Computed values

* monoclinic Nb1 S3 Se3 Sn2 [Cm, no. 8]: r²SCAN-L (remark: doubtful: it includes the strain energy of another functional's geometry) mixing energy relative to NbSn<sub>2</sub>S<sub>6</sub> and NbSn<sub>2</sub>Se<sub>6</sub> in the C2/m structure -9.748 meV/atom